an Si2=N• dangling bond near the Si3N4/polar Al0.25Ga0.75N interfaces (3.4 Å into amorphous Si3N4 from interface 2 (N face, (000-1), of Al0.25Ga0.75N)) was studied in r2SCAN (remark: one site in one model; the same calculation in HSE06 missed its lab check), where its defect transition level (0/-1) above E_V of Al0.25Ga0.75N equals 1.52 eV.